DFT results

Q: What does r2SCAN give for Cd<sub>2</sub>Pb<sub>3</sub>Te<sub>5</sub> (100) [C2/m] (6.4 Å film)?
A: The EA is 4.5 eV.

Q: What does PW91 give for the (0001) surface of Re2Cr [P-3m1] (6.6 Å film) (remark: doubtful: it includes the strain energy of another functional's geometry)?
A: The surface energy γ is 2.1 J m-2.

Q: What does rVV10 give for a film, in (010) orientation, of Ca<sub>2</sub>CdPd (about 8 Å thick (on the ordered crystal's own axes), with Sr for the outermost Ca)?
A: The work function Φ is 3.0 eV.

Task: estimate the optB86b-vdW result for distrontium cuprate (001) [Immm] (18.8 Å film) (remark: doubtful: it includes the strain energy of another functional's geometry).
Answer: surface energy γ 0.8 J m-2